Calculated properties

r²SCAN run on CdZn5S6 (cadmium zinc sulfide) [P3m1], at a pressure of 0.5 GPa finished: dilatation ΔV/V = -0.648 %
PET-OMAD-S (machine-learned potential) run on orthorhombic perovskite barium titanium oxide, (100) in-plane biaxial strain of +1% finished: energy difference ΔE with respect to the unstrained lattice = 1.138 meV/atom, average in-plane stress (tensile positive) = 1.421 GPa
PBE run on InGa2AlO6 [R3] finished: length of lattice vector a = 5.143 Å, length of lattice vector c = 13.65 Å, mass density = 6.009 g/cm³, average nearest-neighbor distance ⟨d_NN⟩ = 1.953 Å
LDA run on AlAgTe2 (aluminum silver telluride) [P-42_1m] finished: calculated band gap = 0.00 eV; vs expt.: AlAgTe2 (chalcopyrite, I-42d): band gap 2.35 eV
rev-vdW-DF2 run on ordered NbS0.5SeTe0.5 [P3m1], P3m1 chemical order, 19% hetero-pairs finished: E_form = -0.83 eV per atom
optB88-vdW run on vanadium dichloride [C2/m], (001) in-plane biaxial strain of +0.75% finished: largest local spin magnetic moment μ_spin = 2.525 μ_B
HSE06@PBE run on MgSnS2 (magnesium tin sulfide), 2D form, uniaxial ε = +4% along the shortest lattice translation (remark: doubtful) finished: VBM depth below vacuum = 6.61 eV
PBE+D3(BJ) run on ordered In0.25Ga0.75Te0.25Se0.75 [P3m1], at a pressure of 3 GPa finished: length of lattice vector a = 3.809 Å, length of lattice vector c = 15.80 Å, mass density = 5.759 g/cm³, average nearest-neighbor distance ⟨d_NN⟩ = 2.510 Å, minimum first-shell coordination distance d_min of Te = 2.765 Å, distance from tellurium to the furthest atom in its first coordination sphere = 2.765 Å
PBE run on ZrSi2O6 [C2], -1% [100] uniaxial strain finished: length of lattice vector a = 9.882 Å, b-axis length = 5.010 Å, length of lattice vector c = 5.928 Å, mass density = 2.756 g/cm³, average nearest-neighbor distance ⟨d_NN⟩ = 1.668 Å, minimum first-shell coordination distance d_min of Si = 1.628 Å
PBE run on intermetallic Tb2Co14Ga3 [R3m] finished: length of lattice vector a = 8.383 Å, length of lattice vector c = 12.29 Å
PBEsol run on Li2Cu2NCl [Immm], +1% biaxial strain in the (010) plane (remark: doubtful) finished: hole effective mass (harmonic mean over directions) = 1.449 mₑ
PBE run on D022 TiAl3 [I4/mmm] finished: lowest zone-center optical phonon frequency (negative if imaginary) = 194.9 1/cm